Computed values

FrNa2TaO4 (space group I-42m); r2SCAN; lowest Γ-point phonon frequency excluding acoustic modes (imaginary reported as negative) 71.36 cm^-1
GaAs (space group #136), +2.4% (001) biaxial strain; LDA; lowest Γ-point phonon frequency excluding acoustic modes (imaginary reported as negative) 16.82 cm^-1
RbLiMgSe2 (space group I-4m2); PBEsol; lowest Γ-point phonon frequency excluding acoustic modes (imaginary reported as negative) 54.44 cm^-1; mean high-frequency relative permittivity 4.342; n∞ (orientational average) 2.084; ne − no -0.080
SrIn₄AgPd₂ (space group #71); PET-OMat-S (machine-learned potential); lowest Γ-point phonon frequency excluding acoustic modes (imaginary reported as negative) 39.09 cm^-1
ScZrTi₂As₂ (space group #107); PBEsol; lowest Γ-point phonon frequency excluding acoustic modes (imaginary reported as negative) 131.0 cm^-1
HgSc₂SeTe₃ (space group #1); PBEsol; lowest Γ-point phonon frequency excluding acoustic modes (imaginary reported as negative) 24.94 cm^-1; mean high-frequency relative permittivity 9.096; n∞ (orientational average) 3.016
Rb₂AgAuTe₂ (space group #187), same cell size and shape as K₂AgAuTe₂; N12; lowest Γ-point phonon frequency excluding acoustic modes (imaginary reported as negative) 43.60 cm^-1
Ag₂GaAlSe₄ (space group #121); MACE-MPA-0 (machine-learned potential); lowest Γ-point phonon frequency excluding acoustic modes (imaginary reported as negative) 43.23 cm^-1